DFT results

r2SCAN+rVV10 predicts that Cs2PdCl4 [P4/mmm] has an abs(CQ) for Cl of 35.6 MHz and a highest Cl NQR frequency of 17.9 MHz.
r2SCAN+U gives Mn(HF2)2 [Fddd] an abs(CQ) for H of 0.061 MHz, a highest H NQR frequency of 0.046 MHz, an electric field gradient Vzz at F of 10.6 ×10²¹ V/m² and an asymmetry parameter of the electric field gradient at F of 0.71.